First-principles data

Calculations on an O atom (neighbours Ga at 1.85 Å (which has 4 O), Zn at 1.92 Å (4 O), Zn at 1.94 Å (4 O)) in amorphous Ga-Zn-O with Ga:Zn = 1:2 (melt-quench model no. 1, without defects, 1 eV smearing, energy calibration from the experimental ZnO peak position) with r2SCAN with half a core hole (remark: not checked against measurements; a learned potential made the glass) yield a peak cross-section of the O K-edge absorption (1st of 3 peaks) of 1.00 Mb, a peak cross-section of the O K-edge absorption (2nd of 3 peaks) of 0.87 Mb and a peak cross-section of the O K-edge absorption (3rd of 3 peaks) of 0.68 Mb.
With DD-RSH-CAM, we obtain for fluorine in an interstitial position (F_i) in InAl3P4 [P-43m] (ordered phase of the alloy) (remark: a lower state may be missing; this method missed its lab check) a transition level above valence band (+1/-1) of 0.69 eV and a transition level below conduction band (+1/-1) of 1.85 eV.